Simulation summary

Task: estimate the r2SCAN + dilute-defect thermodynamics result for the titanium self-interstitial in titanium monosilicide (#62) (Ti-Ti split interstitial on the Ti site, lowest-energy configuration found) (remark: not checked against measurements; uses lower magnetic states in which it wasn't relaxed).
Answer: E<sub>f</sub>^eff (300 °C, stoichiometric) 6.12 eV, apparent activation energy of defect formation at 300 °C for a 0.2 at.% Si excess 7.97 eV and apparent activation energy of defect formation at 300 °C for a 0.2 at.% Ti excess 4.43 eV

Task: estimate the r2SCAN + dilute-defect thermodynamics result for a zirconium-on-aluminum antisite defect in zirconium trialuminide (#139) (4-fold site with mmm. site symmetry, D0_23 (Al3Zr-type) structure) (remark: not checked against measurements).
Answer: E<sub>f</sub>^eff (300 °C, stoichiometric) 2.83 eV, apparent activation energy of defect formation at 300 °C for a 0.2 at.% Al excess 4.94 eV and apparent activation energy of defect formation at 300 °C for a 0.2 at.% Zr excess 1.19 eV

Task: estimate the r2SCAN + dilute-defect thermodynamics result for the aluminum self-interstitial in Al<sub>6</sub>Re intermetallic (#63) (near-⟨1-12⟩ Al-Al split interstitial on the Al site) (remark: not checked against measurements).
Answer: E<sub>f</sub>^eff (300 °C, stoichiometric) 1.29 eV, apparent activation energy of defect formation at 300 °C for a 0.2 at.% Al excess 1.11 eV and apparent activation energy of defect formation at 300 °C for a 0.2 at.% Re excess 1.57 eV

Q: What does r2SCAN + dilute-defect thermodynamics give for Si on Pd's site paired with interstitial Pd in PdSi (Pnma) (lowest such form found) (remark: not checked against measurements)?
A: The E<sub>f</sub>^eff (300 °C, stoichiometric) is 2.47 eV, the apparent activation energy of defect formation at 300 °C for a 0.2 at.% Pd excess is 3.28 eV and the apparent activation energy of defect formation at 300 °C for a 0.2 at.% Si excess is 1.74 eV.